Computed values

| formula | space group | system | theory | remark | result |
|---|---|---|---|---|---|
| dissociation of adsorbed SiCl4 into adsorbed SiCl3 and adsorbed Cl on Ni-terminated δ-Ni2Si(100), axes ordered b < a < c, at a PF3 precoverage of 2.9 nm⁻² | - | 1.05 nm² of surface per periodic cell | harmonic transition-state theory on optB88-vdW//rev-vdW-DF2 | the same calculation in rev-vdW-DF2 missed its lab check on clean surfaces' barriers; the layer rearranges into a higher form than its reference, and a lower one may exist; any barrier to entering the layer is left out; the saddle is mainly another motion than the bond's breaking | common logarithm of the reaction probability per surface collision from the gas phase at 300 °C, layer blocking not included -1.4 |
| cubic Y2O3 | Ia-3 | Si on Y's site next to Zr on Y's site, in its lowest form at each charge | DFT (r2SCAN) | the pair may not be bound; not checked against measurements | lowest of the three principal elastic dipole components, charge +2, Fermi level pinned to the VBM (positive = lattice dilation) -20.2 eV; intermediate principal value of the elastic dipole tensor (positive = expansive) for charge state +2, Fermi level at the VBM -18.5 eV; P1 in the +2 charge state for EF = Ev (elastic dipole principal values ordered P1 ≥ P2 ≥ P3, positive for dilatation of the crystal) -13.4 eV |
| deposition of HfSi2(s) from HfBr4(g) and 4/3 Si3H8(g), releasing 2 SiBr2(g) and 16/3 H2(g) | - | - | rev-vdW-DF2 | this method missed its lab check, putting depositions too far uphill | ΔE_rxn (electronic) 2.74 eV; Gibbs free energy change at 200 °C for gaseous reactants and products each at 1 bar -0.17 eV; Gibbs free energy change at 300 °C for gaseous reactants and products each at 1 bar -0.71 eV; Gibbs free energy change at 400 °C for gaseous reactants and products each at 1 bar -1.26 eV |
| interstitial B at the metastable form of the coincidence interface of C54 TiSi2(001) with N-terminated wurtzite AlN(000-1) | - | one solute atom per 0.79 nm², matched at 4:9 surface cells, rotated by 0.1°, AlN strained by 2.5% and 1.9%, with a the shortest axis and c the longest | DFT-PBEsol | the same calculation in r2SCAN missed its lab check; an idealized interface, with no sites tried inside the AlN; the clean interface may be only metastable; the conductor would break within itself first; the fracture surfaces are metastable; includes a transfer of charge that parted faces wouldn't have | change in Griffith work of interfacial separation per solute atom (Rice-Wang, negative if embrittling), solute on the AlN fracture surface -3.30 eV |
| subsurface interstitial N under the Si-terminated NbSi2(10-12) surface | - | 1.0 N atoms/nm², most stable site 2.15 to 4.3 Å deep | r2SCAN+rVV10 on rescaled rev-vdW-DF2 geometries | the same calculation in rev-vdW-DF2 missed its lab check on pure metals | absorption energy of N relative to NH3(g) − 3/2 H2(g) (negative = exothermic) 2.16 eV; relative energy vs. surface N 2.48 eV |
| reaction Rh(cod)(Cp)* → Rh(cyclo[CH2CH2CHCHCH2CHCHCH])(Cp)* + H* on Rh(211) precovered with 11.2 H per nm² | - | 1.78 nm² cell, cod: 1,5-cyclooctadiene | harmonic transition-state theory on RPBE//rev-vdW-DF2 | the barrier may be too high, as the path starts above the reactants' lowest state; may be too fast, as any rise to the separated fragments isn't counted | common logarithm of the reaction probability per surface collision from the gas phase at 300 °C, layer blocking not included -21.8 |
| PtAl2 | Fm-3m, no. 225 | one excess Cl atom, on a Pt site, having kicked out the Pt atom | PBEsol + defect scattering theory | not checked against measurements; less reliable, as a host atom has left its site | residual resistivity increase per at.% of defects, dilute limit 17.4 μΩ cm per at.% |
| Hf0.5Zr0.5O2:Gd,F (P21/c monoclinic) with 12.5% cation-site Gd and 6.25% anion-site F | - | cell and ions relaxed to zero stress, single Hf14Zr14Gd4O60F4 SQS cell | DFT-PBEsol | not checked against measurements | tr(ε∞)/3 4.89 |